Calculated properties

When Si substituting for Al complexed with a H interstitial in sapphire (aluminum oxide) (q = +1, S = 1/2, approximately C1 symmetry) is calculated with HSE06 (remark: this charge is never the stable one), the net spin on all the Al atoms is 0.01 electrons, the net spin on all the H atoms is 0.66 electrons, the net spin on all the O atoms is 0.32 electrons and the net spin on all the Si atoms is 0.00 electrons.